Calculated properties

With mBEEF, we obtain for Mg8La(110) surface (I4/mmm, no. 139) (d_slab = 20.3 Å) a density of states within about 0.2 eV of the Fermi level of 0.500 states/eV per atom.
With HSE06, we obtain for VNiGe(001) surface (P21/m, no. 11) (d_slab = 13.4 Å) a density of states within about 0.2 eV of the Fermi level of 0.429 states/eV per atom.
With r²SCAN, we obtain for Hf3PdNi2Al3(10-10) surface (P-62m, no. 189) (d_slab = 18.0 Å) a density of states within about 0.2 eV of the Fermi level of 0.467 states/eV per atom.
With r2SCAN+rVV10, we obtain for Fe4Co5(110) surface (I4/mmm, no. 139) (d_slab = 11.9 Å) a density of states within about 0.2 eV of the Fermi level of 0.593 states/eV per atom, a spin polarisation near the Fermi level of -57.01 % and a largest spin moment on one atom of 3.121 μB.
Calculations on Sc3IrRh2Sn3(10-10) surface (P-62m, no. 189) (d_slab = 12.8 Å) with PBEsol yield a density of states within about 0.2 eV of the Fermi level of 0.683 states/eV per atom.
With r²SCAN, we obtain for BaZn2Al(11-20) surface (R-3m, no. 166) (d_slab = 4.4 Å) a density of states within about 0.2 eV of the Fermi level of 0.472 states/eV per atom.
Calculations on CoAg3Cu2 (C2/m, no. 12) with vdW-DF-C09 yield a density of states within about 0.2 eV of the Fermi level of 0.812 states/eV per atom, a spin polarisation near the Fermi level of -65.50 % and a largest spin moment on one atom of 1.566 μB.
With MS-PBEl, we obtain for the (001) facet of UB12 (uranium dodecaboride) (Fm-3m, no. 225) (d_slab = 11.1 Å) a density of states within about 0.2 eV of the Fermi level of 0.387 states/eV per atom.
Calculations on Pt5Au (P4/mmm, no. 123) with HSE06 yield a density of states within about 0.2 eV of the Fermi level of 0.996 states/eV per atom.
With HSE06, we obtain for the (110) surface of TiPd2Zn3 (P4mm) (9.0 Å film) (remark: doubtful) a density of states within about 0.2 eV of the Fermi level of 0.310 states/eV per atom.
With r²SCAN, we obtain for Zr2FeIn(110) surface (P4/mmm, no. 123) (d_slab = 6.7 Å) a density of states within about 0.2 eV of the Fermi level of 0.657 states/eV per atom and a spin polarisation near the Fermi level of -0.92 %.
With r²SCAN, we obtain for the (100) surface of TaPd (P4/nmm) (4.9 Å film) a density of states within about 0.2 eV of the Fermi level of 0.883 states/eV per atom.
With r²SCAN, we obtain for the (10-10) surface of Ti2GaC MAX phase (P63/mmc) (13.2 Å film) a density of states within about 0.2 eV of the Fermi level of 0.496 states/eV per atom.
With r2SCAN+rVV10, we obtain for SrPdSi(001) surface (P213, no. 198) (d_slab = 6.5 Å) a density of states within about 0.2 eV of the Fermi level of 0.473 states/eV per atom.
With HSEsol, we obtain for the (110) surface of CoSn4 (Ccce) (10.9 Å film) a density of states within about 0.2 eV of the Fermi level of 0.314 states/eV per atom.
Calculations on Mg2PtSn(0001) surface (P63/mmc, no. 194) (d_slab = 8.4 Å) with mTASK (remark: doubtful) yield a density of states within about 0.2 eV of the Fermi level of 0.273 states/eV per atom.
With PBEsol, we obtain for MgTiAu4 (P4/mmm, no. 123) a density of states within about 0.2 eV of the Fermi level of 0.729 states/eV per atom, a shear modulus (Hill average) of 28.01 GPa, a Young's modulus (Hill average) of 78.89 GPa, an elastic constant C11 of 151.7 GPa, an elastic constant C12 of 151.2 GPa and an elastic constant C13 of 115.4 GPa.
With LDA, we obtain for Ca4Mg3(11-20) surface (R-3, no. 148) (d_slab = 14.9 Å) a density of states within about 0.2 eV of the Fermi level of 1.049 states/eV per atom.
Calculations on AgSn4Sb5(001) surface (I4/mmm, no. 139) (d_slab = 15.0 Å) with LDA yield a density of states within about 0.2 eV of the Fermi level of 0.473 states/eV per atom.
Calculations on LaYAgZn(110) surface (F-43m, no. 216) (d_slab = 15.5 Å) with HSEsol yield a density of states within about 0.2 eV of the Fermi level of 0.680 states/eV per atom.
Calculations on AgCuNiSn (Ama2, no. 40) with PBEsol yield a density of states within about 0.2 eV of the Fermi level of 0.399 states/eV per atom, a shear modulus (Hill average) of 31.82 GPa, a Young's modulus (Hill average) of 88.39 GPa, a Poisson's ratio (Hill average) of 0.389, a longitudinal speed of sound in a polycrystal of 4.222 km/s and a transverse speed of sound in a polycrystal of 1.800 km/s.
With LDA, we obtain for SnSeTe(100) surface (C2/m, no. 12) (d_slab = 11.6 Å) a density of states within about 0.2 eV of the Fermi level of 0.290 states/eV per atom.
With HSE06, we obtain for LaPd2Ga(11-20) surface (P63/mmc, no. 194) (d_slab = 11.0 Å) a density of states within about 0.2 eV of the Fermi level of 0.420 states/eV per atom.
Calculations on Hf2MnRh(110) surface (Fm-3m, no. 225) (d_slab = 6.7 Å) with PBEsol yield a density of states within about 0.2 eV of the Fermi level of 0.997 states/eV per atom, a spin polarisation near the Fermi level of -39.09 % and a largest spin moment on one atom of 2.427 μB.